Computed values

| formula | symmetry | theory | remark | result |
|---|---|---|---|---|
| Tl<sub>4</sub>BiSc<sub>3</sub>Te<sub>8</sub> | R-3m | r2SCAN+rVV10 | - | heat of formation -0.89 eV per atom |
| Ba3YInS6 | R-3c | r2SCAN+rVV10 shifted to the HSE06 gap | - | static refractive index n(0) 2.32; electronic dielectric constant 5.40; optical constant n at 589 nm 2.44; optical birefringence (λ → ∞) 0.080; optical birefringence at 589 nm 0.105; Abbe value 15 |
| Ba<sub>2</sub>AgAs<sub>3</sub> | Fmmm | r2SCAN+rVV10 | - | Re ε<sub>r</sub> at 633 nm wavelength 8.9; Im(ε) at 633 nm 10 |
| orthorhombic perovskite SmRhO<sub>3</sub> | - | hybrid DFT (HSE06) | 4f levels left out | theoretical energy band gap 2.40 eV |
| Rb<sub>2</sub>PtH<sub>2</sub> | I4/mmm | r2SCAN+rVV10 | - | d<sub>NN</sub>(Pt–H) 1.66 Å; d<sub>NN</sub>(Rb–H) 2.88 Å |
| LiSiS<sub>2</sub> | P2/m | DFT (r2SCAN) | - | principal EFG component V<sub>zz</sub> at the Si site -4.58 ×10²¹ V/m²; asymmetry parameter of the electric field gradient at Si 0.56 |
| Hf<sub>2</sub>PtP | P2<sub>1</sub>/m | DFT (r2SCAN) | - | lightness (L*) 72; CIE a* 0.00; CIE 1976 b* coordinate 2; chroma (C*<sub>ab</sub>) 2 |
| Na<sub>4</sub>CrO<sub>4</sub> | P-1 | r2SCAN+U | - | shear modulus μ 29.1 GPa; Young's modulus 75.0 GPa; Poisson ratio (ν) 0.29; mass density 2.85 g/cc; hydrostatic bulk modulus 58.9 GPa; elastic anisotropy (universal index) 0.39 |
| Ag<sub>5</sub>SbS<sub>4</sub>Cl<sub>2</sub> | Amm2 | DFT (r2SCAN) | - | d<sub>NN</sub>(Sb–S) 2.37 Å; d<sub>NN</sub>(Ag–S) 2.53 Å; d<sub>NN</sub>(Ag–Cl) 2.64 Å |
| NiCl<sub>3</sub> | P312 | r2SCAN+U+rVV10 | - | asymptotic Curie temperature -8.7 K |
| CaPd<sub>7</sub>Bi<sub>2</sub> | I4/mmm | DFT (r2SCAN) | - | mean Ca Bader volume 11.3 Å^3; mean Pd Bader volume 19.6 Å^3; mean Bi Bader volume 22.2 Å^3 |
| Na<sub>3</sub>AsSe<sub>3</sub> | P2<sub>1</sub>3 | r2SCAN+rVV10 shifted to the HSE06 gap | - | energy at which direct absorption first reaches 10 per micrometre 2.90 eV; α at 589 nm (direct transitions only) 0.00 per μm; η<sub>max</sub> of an ideal 0.5 μm thick solar cell (direct transitions only) 5.9 % |